HSEsol run on ordered Zr₀.₂₅Ti₀.₇₅O₂ [#13] finished: calculated min. direct gap = 4.74 eV, calculated E_g (with SOC) = 4.66 eV, theoretical density = 4.95 g/cm^3, decomposition energy (negative if stable) = 8 meV atom⁻¹
r2SCAN run on Ca5MgZn8O2N8 [P63mc] finished: calculated min. direct gap = 1.26 eV
HSE06 run on hafnium platinum indium arsenide Hf₂Pt₂InAs [#122] finished: calculated min. direct gap = 1.26 eV
r2SCAN+rVV10 run on TlNbI3Br2Cl [Cc] finished: calculated min. direct gap = 0.82 eV
HSE06 run on lithium beryllium antimonide LiBeSb [#186] finished: calculated min. direct gap = 1.77 eV, calculated E_g (with SOC) = 1.13 eV
HSE06 run on beryllium platinum sulfide BePt₄S₅ [#119] finished: calculated min. direct gap = 2.01 eV
HSE06 run on Ge₉Te [#36] finished: calculated min. direct gap = 1.15 eV
HSE06 run on AgNa₃GeTe₄ [#218] finished: calculated min. direct gap = 1.51 eV
HSE06 run on Gd2MgBe2Si2O10 [P21/c] finished: calculated min. direct gap = 6.74 eV, calculated E_g (with SOC) = 6.48 eV
HSE06 run on Ti₅O₁₂S [#2] finished: calculated min. direct gap = 3.87 eV, theoretical density = 3.64 g/cm^3, decomposition energy (negative if stable) = 83 meV atom⁻¹
HSE06 run on GaZnSrSi₅As₂ [#164] finished: calculated min. direct gap = 1.31 eV
HSE06 run on calcium telluride CaTe₂ [#205] finished: calculated min. direct gap = 2.64 eV